Formula & Symmetry & Theory & Remark & Magnetization M [μ_B/atom] \\
\hline
TiNi3O5 & P21/c & r2SCAN+U & - & 0.00 \\
MnZnCuCaSe4 & R3m & DFT-r2SCAN & the magnetic order is undecided & 0.00 \\
ordered InAs0.2P0.8 & P4/mmm & r2SCAN+rVV10 & - & 0.00 \\
Ta3V & Immm & DFT-r2SCAN & - & 0.00 \\